With DFT-r2SCAN, we obtain for CuGe3La2Pt4 (P-4m2, tetragonal) a permittivity at 633 nm (ε1) of 0.99 and a permittivity at 633 nm (ε2) of 14.
With DFT-r2SCAN, we obtain for BaIn2Pd2 (C2/m, monoclinic) a permittivity at 633 nm (ε1) of -8.8 and a permittivity at 633 nm (ε2) of 13.